Computed values

Task: estimate the r2SCAN result for CoSi (No. 198) (B20 structure, in shear on (001) along [110], other stresses relaxed).
Answer: bond length d of the most stretched Co–Co pair at a shear strain of 0% 2.695 Å, bond length d of the most stretched Co–Co pair at a shear strain of 1.4% 2.718 Å, bond length d of the most stretched Co–Co pair at a shear strain of 3.5% 2.755 Å, bond length d of the most stretched Co–Co pair at a shear strain of 7% 2.819 Å, bond length d of the most stretched Co–Co pair at a shear strain of 10.5% 2.891 Å and bond length d of the most stretched Co–Co pair at a shear strain of 14% 2.966 Å